Crystal & Space group & Theory & Result \\
\hline
ScMg2Ag2 & Cmmm & r²SCAN & ε″ (interband, 0.5 eV) 49; ε″ (interband, 0.75 eV) 50; ε″ (interband, 1 eV) 36; ε″ (interband, 1.25 eV) 23; ε″ (interband, 1.5 eV) 16; ε″ (interband, 2 eV) 15 \\
La8Au2Si & C2/m & r²SCAN & real dielectric function ε_1(633 nm) -9.8; imaginary part of the relative permittivity at 633 nm 23 \\